First-principles data

crystal, space group, case, functional, remark, result
hexagonal FeCo3, "P-6m2, hexagonal", -, DFT (r2SCAN), -, total magnetic moment per atom 2.01 μB per atom
cubic LiMgIrH6, "P-43m, cubic", -, hybrid DFT (HSE06), -, calculated minimum direct band gap 5.05 eV; calculated fundamental gap including spin–orbit effects 4.51 eV
orthorhombic Ti2TaCN2, "Immm, orthorhombic", -, the RPA on formation and cohesion (on r²SCAN's orbitals), -, RPA cohesive energy 7.00 eV/atom
orthorhombic MgHgGe, "Pnma, orthorhombic", (113)-oriented surface, r²SCAN+rVV10, perhaps lowered by a distortion, surface energy 0.56 J/m²
triclinic Ba3YWAs5, "P-1, triclinic", -, hybrid DFT (HSE06), -, ΔHf -1.04 eV/atom
Pt3AlO2, R-3m, -, DFT (r2SCAN), the magnetic order is undecided, largest atomic magnetic moment 0.19 μ_B; saturation magnetization 0.11 T; abs(P(EF)) 26 %; energy of the lowest non-ferromagnetic order relative to the ferromagnetic state 0.0 meV per magnetic atom
triclinic NiAl3O4(OH)4, "P-1, triclinic", -, DFT (r2SCAN), -, shear modulus 66 GPa; E 170 GPa
hexagonal NdNi2SbO6, "P6_3/m, hexagonal", -, r²SCAN+U+rVV10, 4f moments left out, total magnetic moment per atom 0.00 μB per atom
CdGa2Sb2Te, Imm2, (010) surface, DFT (r2SCAN), -, surface energy 0.36 J/m²
monoclinic RuNbO5, "C2, monoclinic", -, r²SCAN+rVV10, -, volume per atom 11.2 Å3/atom
Fr3OI, Pm-3m, -, hybrid DFT (HSE06), -, calculated bandgap 0.93 eV
YV6W, P-1, -, DFT (r2SCAN), -, volume per atom 16.3 Å3/atom
NiCo2SnO6, R-3, -, r²SCAN+U+rVV10, -, largest atomic magnetic moment 1.64 μ_B; saturation magnetization 0.00 T; energy of the lowest non-ferromagnetic order relative to the ferromagnetic state -32 meV per magnetic atom
cubic Co6NiGe, "Fm-3m, cubic", (211)-oriented surface, DFT (r2SCAN), -, surface energy 2.08 J/m²
MgCdGe2P4, P2221, -, "a photovoltaic cell's simulation (drift-diffusion, with HSE06's gap and AMSET on r²SCAN's bands)", -, monochromatic cell efficiency η at 520 nm 52.9 %; J–V curve fill factor at a laser wavelength of 520 nm 86 %; short-circuit current density Jsc normalized to laser irradiance at 520 nm 399 mA/W; PV cell open circuit voltage under laser light (λ = 520 nm) 1.54 V
triclinic YAgTa2Te6, "P-1, triclinic", -, r²SCAN+rVV10, -, volume per atom 27.9 Å3/atom